## Al4NiPtAgIr [Pmmm]
PET-OMat-S (machine-learned potential) results
volume: 14.3 Å³/atom

## Sn2InPd3 [P6/mmm], P6/mmm order with 60% unlike pairs
r2SCAN results
density of states within about 0.4 eV of the Fermi level: 0.327 states/eV per atom

## GaRuMn2 [P4/mmm]
r²SCAN+SOC results
remark: not the ground state
density of states within about 0.2 eV of the Fermi level: 0.795 states/eV per atom
largest spin moment on one atom: 3.394 μB
largest orbital moment on one atom, in size: 0.009 μB

## ordered Cd0.75Hg0.25S0.25Se0.75 [P3m1]
Stillinger-Weber (force field) results
elastic constant C44: 26.85 GPa
Poisson's ratio (Hill average): 0.277
longitudinal speed of sound in a polycrystal: 3.929 km/s
transverse speed of sound in a polycrystal: 2.183 km/s
elastic Debye temperature: 241.2 K

## GaScYN3 [Imm2], at 2.5 GPa
LDA results
hole mass (harmonic mean over directions): 0.462 m_e

## η-AuSn4 [Ccce]
r2SCAN results
longest distance from Sn to its first shell of neighbours: 3.069 Å

## IrBaO2 [Cmcm], -1% biaxial strain in the (010) plane
PBEsol results
volume: 16.6 Å³/atom

## PtTiSe2Te2 [P3m1]
PBEsol+DMFT results
largest lasting moment of a d shell in the paramagnet: 0.131 μB
largest instantaneous moment of a d shell: 1.505 μB
mass enhancement of the quasiparticles: 1.144

## Sn3Pt12Cr [P4/mmm]
SevenNet-l3i5 (machine-learned potential) results
remark: without LO-TO splitting
highest zone-center phonon frequency: 227 cm-1

## Rh8Ge [I4/mmm], -1.5% biaxial strain in the (110) plane
HISS results
density of states within about 0.2 eV of the Fermi level: 0.855 states/eV per atom

## HfFeRhTl [F-43m]
SCAN results
density of states within about 0.2 eV of the Fermi level: 0.311 states/eV per atom
mean Fermi velocity: 2.155 10⁵ m/s

## C2H6Hg [P21/c]
HSE06+D3 results
volume: 11.2 Å³/atom

## ordered Sn0.5Ge0.5Sb2Se4, 2D sheet
PBEsol results
mean distance to the nearest neighbour: 2.766 Å
height between the outermost atoms: 10.46 Å
lattice constant a: 3.991 Å
lattice constant b: 6.922 Å
mean distance from the Sb site to its 6 nearest neighbours: 2.878 Å

## Pb5Ge3O8 [I4mm]
PBEsol results
volume: 17.1 Å³/atom

## C14H18Ag2Cl4P2 [C2/m]
HISS results
theoretical smallest direct gap: 1.073 eV

## Zr2Si [I4/mcm], +1.5% uniaxial strain along [001], other dimensions held
LDA results
density of states within about 0.2 eV of the Fermi level: 0.594 states/eV per atom